Simulation summary

formula & space group & system & theory & surface energy [J/m2] \\
\hline
rhombohedral SrNiAl$_4$Si$_2$ & No. 166 & (01$\bar{1}$2) face, non-spin-polarized & DFT (r2SCAN) & 1.19 \\